Task: estimate the r²SCAN+U result for NaLaMn2O6 in R32.
Answer: density 5.77 g/cm³

Task: estimate the hybrid DFT (HSE06) result for trigonal rubidium hexafluorogermanate.
Answer: computed least direct gap 8.83 eV

Task: estimate the DFT (PBE) result for Mn2CoRhP2 in P2_1/m.
Answer: formation energy -0.60 eV per atom

Task: estimate the r²SCAN+rVV10 result for Cu2Hg(CN)4 in Pm.
Answer: density 4.09 g/cm³, energy above competing phases 512 meV/atom and cohesive energy 4.87 eV/atom

Task: estimate the r²SCAN+rVV10 result for Li3Cu8Se8 in P4/mmm.
Answer: formation energy -0.37 eV per atom

Q: What does r²SCAN+rVV10 give for KCrBr3 in Pnma?
A: The formation energy is -1.39 eV per atom.

Task: estimate the DFT (PBE) result for SrLaCu2O4 in I4/mmm.
Answer: formation energy -1.94 eV per atom

Q: What does hybrid DFT (HSE06) give for LiTaRhIn in F-43m?
A: The computed least direct gap is 1.83 eV.

Task: estimate the DFT (r2SCAN) result for EuRe2B6 in Immm.
Answer: volume 10.2 Å³ per atom

Q: What does DFT (r2SCAN) give for RbFeCl3 in I4/mcm?
A: The magnetic moment is 0.00 μB per atom.

Task: estimate the a test of r²SCAN+U's magnetic order (no splitting calculated) result for CoCrO(PO4) in C2/m.
Answer: mean altermagnetic splitting in HSE06 0.000 eV

Task: estimate the hybrid DFT (HSE06) result for AgPbO2Cl in Cmcm.
Answer: volume 19.5 Å³ per atom